First-principles data

crystal, case, functional, remark, result
non-crystalline Al2O3 with 7.2 surface OH groups per square nanometer, "reaction HCOOH → O2CH* + H* (by O-H scission), surface cell area 1.11 nm²", optB88-vdW//r2SCAN+rVV10, r2SCAN+rVV10 missed its lab check on barriers; one patch of a glass that a learned potential made; the slab has a lower form, "transition-state level, with the zero of energy at the separated reactants -1.03 eV"
N2O* dissociation to NO* and N* on the Ru(0001) surface with 1.9 preadsorbed EtCp ligands per nm², supercell area of 1.59 nm², rev-vdW-DF2, -, N–N separation in the transition state of the bond undergoing scission 1.70 Å; magnitude of the TS imaginary frequency with the slab atoms held fixed 321 cm⁻¹; q_Bader(ads) at the TS -1.35 e; zero-point energy correction to the forward activation energy -0.02 eV
interfacial Si in the Cu(111)/N-TiN(111) coincidence interface (N-terminated TiN), "one impurity atom per 0.66 nm², near-coincidence match of 4:3 surface cells, in-plane rotation 30°, misfit accommodated by straining TiN -2.4% and -2.4%", RPBE, "not checked against measurements; an idealized interface, with no sites tried inside the TiN", "E_seg at the most favorable segregation site, relative to a substitutional site in bulk Cu (negative if bound) -0.30 eV"
gaseous CBr, name: bromomethylidyne radical, ωB97M-V//ωB97X-D3(BJ), -, adiabatic IP 8.68 eV
"AlMe3 adsorbed on hydroxylated anatase TiO2(001), with 4.7 terminal OH per nm²", "coverage 0.78 per nm², intact", rev-vdW-DF2//r2SCAN+rVV10, "not checked against measurements; the real surface's reconstruction is left out; counts from the monomer, though the vapour can be largely dimers; at best metastable, as a reacted form is lower in r2SCAN+rVV10", ΔE_ads (negative means binding) -1.16 eV
"indium gallium oxide (amorphous, 1 In per 1 Ga)", "O atom (neighbours Ga at 1.81 Å (which has 4 O), Ga at 1.89 Å (5 O), In at 2.16 Å (6 O)), defect-free, melt-quenched sample 3, broadened by 1 eV, energy scale aligned to the experimental peak of ZnO", r2SCAN with a full core hole, not checked against measurements; a learned potential made the glass, maximum cross-section σ_max of the 1st of 2 O K-edge absorption peaks 1.20 Mb; peak absorption cross section at the oxygen K edge (2nd peak out of 2) 0.83 Mb
the gas-phase reaction Ru(CO)4(NMe3) → Ru(CO)3(NMe3) + CO, -, PBE0-D3(BJ), this method missed its lab check, "BDE at 298 K 125.1 kJ/mol; ΔS(298 K, 1 bar) for the reaction 168 J/(mol K)"
"H2S on OH/H-terminated GaAs(110), one OH per top Ga and one H per top As", "undissociated, 0.74 molecules/nm²", HSE06-D3//r2SCAN+rVV10, "not checked against measurements; the surface is metastable, as it has a lower form; at best metastable, as a reacted form is lower in r2SCAN+rVV10", ΔE_ads (negative means binding) -0.46 eV
CH2CCCHCH2CHC* → CCHCH2CHC* + CH2C* on Ir(111), -, optB88-vdW//rev-vdW-DF2, not checked against measurements, reaction energy for separately adsorbed reactants and products -0.91 eV
bare RuAl(110), "Si atom (bonded to 2 H and 2 Cl) of intact adsorbed SiH2Cl2, coverage 1.00 per nm²", PBEsol ΔSCF on r2SCAN+rVV10 geometries, "its lab check passed, but had no case like this; at best metastable, as a reacted form is lower", silicon 2p3/2 electron binding energy below the Fermi level after calibration against a single experimental peak 102.23 eV
a single Co adatom on one layer of pseudomorphic Pd on Mo(110), -, r2SCAN+rVV10, this method missed its lab check on metal adatoms; the added element's arrangement is assumed, adsorption energy relative to the free atom (negative = bound) -3.225 eV
non-crystalline SiO2 with 4.1 surface OH groups per square nanometer, "Mo(CO)6 adsorbed on a full inhibitor layer of (dimethylamino)trimethylsilane (bound by SiMe3(NMe2) + H* → SiC3H9* + C2H7N; 2.8 per nm²), surface cell area 1.45 nm²", optB88-vdW//r2SCAN+rVV10, not checked against measurements; one patch of a glass that a learned potential made; the slab has a lower form, energy change on adsorption of the intact molecule (negative if bound) -0.73 eV
reaction IrCl3(NH2)(g) + e⁻ → IrCl2(NH2)(g) + Cl⁻(g), -, B2GP-PLYP-D3(BJ)//ωB97X-D3(BJ), not checked against measurements; spin-contaminated, thermochemical threshold E_th(0 K) -1.35 eV
Ca-substituted perovskite BaZrO3 (4 Ca on Ba sites per 8 formula units), "one quasi-random cell, stress-free, space group Pm, pseudocubic axes a ≤ b ≤ c, single domain at 0 K and fixed strain", LDA, "not checked against measurements; the perovskite cell's tilts and polarity may come from its cation order; the cell is polar, so this may be a frozen ferroelectric's response", "differential permittivity along b averaged over fields from −1 to +1 MV/cm 44.7; induced polarization along b at 1 MV/cm (stiffer sense) 3.78 μC/cm2; dielectric energy density at 1 MV/cm applied in the less easily polarised sense of the b axis 1.90 J/cm³; ΔP_b from 0 to 1 MV/cm (E ∥ b, softer sense) 3.95 μC/cm2; volumetric capacitive energy density at 1 MV cm⁻¹ along b, for the field sign giving the larger induced polarization 2.01 J/cm³"
free-standing InSe monolayer with an Hf adatom, -, r2SCAN+rVV10, the same atoms are lower as another defect; such values missed their lab check, (+/0) thermodynamic transition level above the valence band edge 0.54 eV; (+/0) thermodynamic transition level below the conduction band edge 1.54 eV; absolute (+1/0) transition level (vacuum level = 0) -5.73 eV
previously adsorbate-free noncrystalline InGaZnO4 surface carrying 15.5 hydrogen adatoms per square nanometer, "reaction 1/2 H2(g) → H(surface), 1.16 nm² supercell", rev-vdW-DF2//r2SCAN+rVV10, "not checked against measurements; a rebuilt layer, which a real surface needn't reach; electrons probably enter the slab's conduction band, so it's sensitive to the cell and method; one patch of a glass that a learned potential made", mean energy change of the reaction on going from zero to this coverage -0.30 eV; average reaction energy from 12.0 per nm² to this coverage -0.05 eV
AlMe2Cl adsorbed on Ge(111) with one H on each top Ge atom, "undissociated, 0.80 molecules/nm²", HSE06-D3//r2SCAN+rVV10, "not checked against measurements; counts from the monomer, though the vapour can be largely dimers", ΔE_ads (negative means binding) -0.67 eV
tetragonal (P42/nmc) HfO2 with Ba on 3.12% of the cation sites and compensating vacancies on 1.56% of the O sites, "clamped to the polar phase's (001) plane at +2% biaxial strain, in its own lowest orientation, one quasi-random Hf31BaO63 cell", LDA, "not checked against measurements; the tetragonal cell is distorted, and is tetragonal only on average", ⟨ε_∞⟩ 5.09
"Ti:HfO2 in the non-polar Pbcn phase, 12.5% Ti on cation sites", "σ = 0, single SQS configuration, Hf28Ti4O64", r²SCAN, not checked against measurements, shortest pseudocubic lattice parameter 4.865 Å; intermediate edge length of the pseudocubic cell 5.178 Å; largest pseudocubic lattice parameter 5.706 Å
"freestanding (011)-oriented Hf0.5Zr0.5O2 thin film 8 cation layers thick, cut from the ferroelectric orthorhombic Pca2_1 phase", "polar axis c, Hf and Zr in alternate planes, at -1.5% biaxial strain, with 1 × (OH⁻ added on the positive face and H⁺ added on the negative face) per 36 Å² cell", PBEsol on r2SCAN+rVV10 geometries, not checked against measurements, "surface energy σ (mean of both faces, relative to the equally strained crystal and free H2O at 0 K) 1.07 J m-2; energy relative to the bulk monoclinic (P21/c) phase without strain and free H2O at 0 K 373.2 meV per cation; energy of the equally strained parent crystal relative to the unstrained bulk monoclinic (P21/c) phase 69.8 meV per cation"
Al(CH2CHCH2)Cl2* fragmentation step giving AlCl2* + CH2CHCH2* on a NiAl(110) slab with an Al/Ni mixed termination, -, RPBE//rev-vdW-DF2, -, "E_TS − E_IS, with the adsorbed reactant as initial state 0.44 eV; transition-state energy relative to the gas-phase reactant -0.18 eV"
GaN (space group P63mc) doped with 2.7×10²¹ cm⁻³ Be (6.25% of the Ga sublattice), "neutral dopants in a periodic supercell, undoped r2SCAN lattice parameters, without SOC", TASK on r2SCAN geometries, not checked against measurements, "rigid-band Fermi energy measured downward from the valence band edge of the dopant-free host at matched hole density 0.276 eV; DOS at the Fermi level in the rigid-band approximation (undoped host, same hole density) 1.5e+22 per eV per cm³"
clean W(110), "reaction BuNH2 → C4H10N* + H* (by C-H scission; BuNH2 = butylamine), surface cell area 1.13 nm²", optB88-vdW//r2SCAN+rVV10, r2SCAN+rVV10 missed its lab check on barriers, "activation barrier from the adsorbed state 0.69 eV; transition-state level, with the zero of energy at the separated reactants -0.96 eV"
reaction Al(CH3)2(Cp)* → Al(CH3)(Cp)* + CH3* on Al/Sc-terminated Al3Sc(111), -, harmonic transition-state theory on r2SCAN+rVV10//rev-vdW-DF2, the same calculation in rev-vdW-DF2 missed its lab check on barriers, "log₁₀ of the forward rate constant k_f (s⁻¹) at 200 °C 7.8; log₁₀ of the forward rate constant k_f (s⁻¹) at 300 °C 8.6; log₁₀ of the forward rate constant k_f (s⁻¹) at 400 °C 9.1; log₁₀(k_−1/s⁻¹), reverse step, per site with θ = 1 for each reacting adsorbate, T = 300 °C 7.9; log10 of the reactive sticking coefficient at 300 °C 0.0"
dissociation of adsorbed Si2H6 into 2 adsorbed SiH3 on Rh(111) at a Cl precoverage of 6.0 nm⁻², supercell area of 1.01 nm², harmonic transition-state theory on RPBE//rev-vdW-DF2, "the path may rise further; only an estimate, as no saddle converged; further bonds break past the saddle", "log10 of the reactive uptake coefficient at 300 °C, excluding site blocking by the layer -5.2"
Cu(CF3C(O)CC(CF3)O) adsorbed on Al-terminated θ-CuAl2(001), -, optB88-vdW//rev-vdW-DF2, the same calculation in rev-vdW-DF2 missed its lab check, "E_form (ref. Cu(s), H2O(g), CH4(g), HF(g), H2(g)) 7.46 eV"
wurtzite-structure GaN containing 16.7 at.% zinc and 16.7 at.% titanium relative to total cations, "σ = 0, single SQS configuration, Ga32Zn8Ti8N48", HSE, not checked against measurements, lattice constant a 3.218 Å; c-axis lattice parameter 5.187 Å
gaseous Mo(OMe), name: methoxomolybdenum, ωB97X-D3(BJ), -, Hirshfeld partial charge on molybdenum 0.28 e; Hirshfeld charge on the methoxy ligand -0.28 e; Hirshfeld spin population on the Mo atom 4.82; Hirshfeld spin pop. on OMe 0.18
reaction WH2F2(g) + e⁻ → WH2F(g) + F⁻(g), -, r2SCAN-D4//ωB97X-D3(BJ), not checked against measurements; a ground state's spin is unsure, thermochemical threshold E_th(0 K) 2.60 eV
reaction Ni(CO)4* → Ni(CO)3* + CO* on Ni/Si-terminated NiSi(111) precovered with 2.6 H per nm², supercell area of 1.16 nm², harmonic transition-state theory on optB88-vdW//rev-vdW-DF2, "the same calculation in rev-vdW-DF2 missed its lab check on clean surfaces' barriers; an adsorbed state may be short-lived; only an estimate, as no saddle converged; may be too fast, as any rise to the separated fragments isn't counted", log₁₀ of the forward rate constant k_f (s⁻¹) at 200 °C 12.0; log₁₀ of the forward rate constant k_f (s⁻¹) at 300 °C 12.1; log₁₀ of the forward rate constant k_f (s⁻¹) at 400 °C 12.1
gas-phase dissociative electron attachment e⁻ + TiCpMe3 → TiCpMe2 + CH3⁻, -, ωB97M-V//ωB97X-D3(BJ), not checked against measurements, thermochemical threshold E_th(0 K) 2.23 eV
"La-doped m-HfO2 (P21/c), 12.5 cat% La, with 3.12% compensating O vacancies", "in-plane lattice fixed to the polar phase's (001) plane at -2% biaxial strain, most stable orientation of this phase, one Hf28La4O62 special quasirandom structure", GGA-PBEsol, not checked against measurements, "mean static dielectric constant at fixed strain 19.2; strain-clamped static relative permittivity normal to the film, longest cell axis out of plane and unique twofold axis in plane 17.1; ⟨ε_∞⟩ 4.93; lowest principal static dielectric constant at constant strain 16.9; intermediate principal static dielectric constant (strain-clamped) 19.2; maximum principal static dielectric constant, strain-clamped 21.3"